DFT results

Q: What does r²SCAN+rVV10 give for half-Heusler RhScTe?
A: The shear modulus is 53 GPa and the Young's modulus is 140 GPa.

Q: What does r²SCAN give for Se4Ta3 in P6_3/m, #176?
A: The shear modulus is 50 GPa and the Young's modulus is 126 GPa.

Task: estimate the r²SCAN+rVV10 result for AlCdSbSe in R3m, #160.
Answer: shear modulus 23 GPa and Young's modulus 61 GPa

Task: estimate the r²SCAN result for CoSc2Zr in Cmcm, #63.
Answer: shear modulus 30 GPa and Young's modulus 81 GPa

Task: estimate the r²SCAN result for O11SrZr5 in Cmcm, #63.
Answer: shear modulus 61 GPa and Young's modulus 162 GPa

Q: What does r²SCAN+rVV10 give for InLaPd in P-62m, #189?
A: The shear modulus is 24 GPa and the Young's modulus is 66 GPa.

Task: estimate the r²SCAN result for NTi3Zr3 in Fd-3m, #227.
Answer: shear modulus 61 GPa and Young's modulus 158 GPa

Q: What does r²SCAN give for MnAlSn in P4/nmm?
A: The shear modulus is 46 GPa and the Young's modulus is 113 GPa.

Task: estimate the r²SCAN result for AlMoSi in P3_212, #153.
Answer: shear modulus 132 GPa and Young's modulus 321 GPa

Q: What does r²SCAN+rVV10 give for Cu2AlS3 in Cc?
A: The shear modulus is 29 GPa and the Young's modulus is 80 GPa.

Q: What does r²SCAN give for CGa2Ti6 in P4/mmm, #123?
A: The shear modulus is 81 GPa and the Young's modulus is 204 GPa.

Q: What does r²SCAN+rVV10 give for MoO6Sc2 in P321, #150?
A: The shear modulus is 70 GPa and the Young's modulus is 186 GPa.

Task: estimate the r²SCAN result for Co6Fe in R-3, #148.
Answer: shear modulus 82 GPa and Young's modulus 218 GPa

Task: estimate the r²SCAN+rVV10 result for AgCdGaTe3 in I-42d, #122.
Answer: shear modulus 16 GPa and Young's modulus 42 GPa

Task: estimate the r²SCAN result for CdCu4Hf in F-43m, #216.
Answer: shear modulus 75 GPa and Young's modulus 191 GPa

Q: What does r²SCAN+rVV10 give for SmInS3 in Pnma?
A: The shear modulus is 42 GPa and the Young's modulus is 109 GPa.